According to ωB97M-V/C-PCM//B3LYP-D4, the aqueous cleavage of the In-O bond of In(OH)2(H2O)-OZn(OH)(H2O)2 (a cluster model of an oxide of In, Ga, Zn or Sn, such as IGZO or ITO) by H3PO4 (3 additional explicit waters, etchant concentration 1 mol/L, via initial coordination of the entering group to the metal) (remark: this method missed its lab check; the change with temperature is unreliable; the metal has fewer neighbors than in many solids, so may react far more easily than its film; the metal may hold too few waters; ωB97M-V's barriers on metals are below measured ones; forms with a further bridge, which can be much lower, were left out) has a lg(k/s⁻¹) per bond from Eyring theory at 80 °C and c(etchant) = 1 mol/L of 7.1 and a lg(k/s⁻¹) per bond from Eyring theory at 160 °C and c(etchant) = 1 mol/L of 8.2.